Crystal & Symmetry & Functional & Remark & Magnetic moment [μB/atom] \\
\hline
SnAl5Mn4 & P4/nmm & r²SCAN & - & 0.00 \\
Al7Ga6MoSb6As7N & R3 & r2SCAN+rVV10 & the magnetic order is undecided & 0.11 \\